With GGA-PBEsol, we obtain for trigonal PtPdTe$_4$ (space group P$\bar{3}$m1) a lattice constant a of 4.040 Å and a lattice constant c of 10.23 Å.
Calculations on WGeSi (space group I4mm) with GGA-PBEsol yield a lattice constant a of 3.253 Å and a lattice constant c of 7.999 Å.
With r²SCAN, we obtain for orthorhombic InAl$_2$P$_2$As (space group Imm2) a lattice constant a of 4.022 Å, a lattice constant b of 4.005 Å, a lattice constant c of 17.07 Å, a density of 3.691 g/cm³, a mean distance to the nearest neighbour of 2.427 Å and a mean distance from In to its 4 nearest neighbours of 2.567 Å.
With GGA-PBE, we obtain for orthorhombic Sc$_2$In$_2$AlGaN$_6$ (space group Pmm2) a lattice constant a of 3.153 Å, a lattice constant b of 4.565 Å and a lattice constant c of 9.433 Å.
With GGA-PBE, we obtain for tetragonal La$_6$GaAs (space group P4/mmm) a lattice constant a of 4.903 Å, a lattice constant c of 9.809 Å, a density of 6.888 g/cm³, a mean distance to the nearest neighbour of 3.446 Å and a mean distance from Ga to its 12 nearest neighbours of 3.486 Å.
With GGA-PBEsol, we obtain for gallium substituting for silicon in tetragonal WSi$_2$ (space group I4/mmm) (x_Ga = 25%) a lattice constant a of 3.211 Å, a lattice constant c of 8.014 Å, a mean distance from the doped site to its 10 nearest neighbours of 2.647 Å and a change in volume per atom of 2.914 %.
With GGA-PBEsol, we obtain for a sheet of ZrTiSnSe$_6$ a lattice constant a of 3.691 Å, a lattice constant b of 19.35 Å and a height between the outermost atoms of 3.354 Å.
Calculations on a sheet of ordered MoS$_{1.5}$Se$_{0.5}$ with r²SCAN yield a lattice constant a of 3.217 Å, a lattice constant b of 5.567 Å and a height between the outermost atoms of 3.260 Å.